[r2SCAN+U] rubidium plutonium fluoride (RbPu3F10) [C2/m, #12]: E_f = -4.0 eV atom⁻¹
[r2SCAN] intermetallic CuAgIn [Ima2, #46]: E_f = 0.0 eV atom⁻¹
[r2SCAN+U+rVV10] cesium thallium manganese bromide (CsTlMnBr4) [P2_1/m, #11]: E_f = -1.4 eV atom⁻¹
[r2SCAN] wurtzite CdO [P63mc]: E_f = -1.2 eV atom⁻¹; vs experiment: CdO (cubic, Fm-3m): formation enthalpy = -60.86 kcal/mol (298 K)
[r2SCAN] intermetallic Ti10VBi5 [I422, #97]: E_f = -0.2 eV atom⁻¹
[r2SCAN+rVV10] C14H15N3S [P-1, #2]: E_f = 0.0 eV atom⁻¹
[r2SCAN+rVV10] cubic perovskite RbGeI3: E_f = -0.8 eV atom⁻¹
[r2SCAN] barium chromium plutonium nitride (BaCrPu2N4) [Cmcm, #63]: E_f = -1.2 eV atom⁻¹